BiNbO3 (P2_1) was studied in r2SCAN+rVV10, where its enthalpy of formation equals -2.26 eV atom⁻¹.